Simulation summary

1. Sn₂InN in R3m: SG4 formation energy 0.17 eV/atom
2. In₇P₂As₃Sb₂ in R3m: DFT (PBEsol) volume 29.2 Å³/atom
3. Sc₃Ga₂Al₃P₈ in Cmm2, -1.6% (001) biaxial strain: DFT (PBEsol) volume 21.9 Å³/atom
4. AgCd in Pm3̄m: WC density of states within about 0.2 eV of the Fermi level 0.254 states/eV per atom, mean Fermi velocity 15.10 10⁵ m/s
5. Li₅Si in P6̄2m: DFT (PBEsol) volume 15.5 Å³/atom
6. Zn2Cd2S3Se in P4/mmm: DFT (PBEsol) density of states within about 0.2 eV of the Fermi level 0.225 states/eV per atom
7. TiRu2Si in Fm-3m, +1% uniaxial strain along [110]: r2SCAN meta-GGA density 8.658 g/cm³, mean distance to the nearest neighbour 2.575 Å, shortest distance from Ru to its first shell of neighbours 2.575 Å, longest distance from Ru to its first shell of neighbours 2.600 Å, mean transverse strain -0.267 %
8. Sr4Sc2C in I41/amd, at 4.5 GPa: r2SCAN meta-GGA density of states within about 0.4 eV of the Fermi level 1.710 states/eV per atom
9. anosovite-type Ta₃N₅, uniaxial [001] strain of +3%: GLLB-SC electron effective mass 0.53 m_e
10. Ge₂TeS₃ in C2, uniaxial [010] strain of +1%: DFT (PBEsol) (remark: doubtful) hole mass (harmonic mean over directions) 1.118 m_e
11. TiCo₃Ni₅ in Imm2: DFT (PBEsol) formation energy -0.14 eV/atom
12. Cs₄CrSe₄ in I4̄2m: DFT (PBEsol) magnetic moment 0.22 μB/atom
13. NaLaTi₂O₆ in R3: r2SCAN meta-GGA volume 11.6 Å³/atom
14. NbW6Mo in P4/mmm: DFT (PBEsol) density of states within about 0.2 eV of the Fermi level 0.391 states/eV per atom
15. TiMo2TaS8 in P-6m2: r2SCAN+D3(BJ) lattice constant a 3.246 Å, lattice constant c 24.40 Å, density 5.051 g/cm³, mean distance to the nearest neighbour 2.423 Å, shortest distance from S to its first shell of neighbours 2.409 Å, longest distance from S to its first shell of neighbours 2.448 Å
16. Pb₃GeS₄ in Pmn2₁: DFT (PBEsol) volume 24.8 Å³/atom